DFT results

| formula | symmetry | system | theory | closest silver–carbon distance, charge state +2 [Å] | closest silver–carbon distance, charge state +1 [Å] |
|---|---|---|---|---|---|
| 4H-SiC | P63mc | interstitial Ag | HSE06 | 1.93 | 1.95 |